Computed values

Q: What does PBE give for ThCr2Si2-type BaNi2As2?
A: The crystallographic density Dx is 6.60 g/cm³, the energy above the convex hull of competing phases is -14 meV atom⁻¹, the E_coh is 4.14 eV per atom and the density of states at the Fermi level is 0.76 per eV per atom.

Q: What does r2SCAN give for Ge2 La1 Ru2 (space group I4/mmm)?
A: The crystallographic density Dx is 8.58 g/cm³, the energy above the convex hull of competing phases is -128 meV atom⁻¹, the E_coh is 5.59 eV per atom and the density of states at the Fermi level is 0.38 per eV per atom.